Task: estimate the PBEsol result for a 2D sheet of MoSSe.
Answer: theoretical widest gap near the Fermi level 1.562 eV and theoretical gap between filled and empty levels 1.562 eV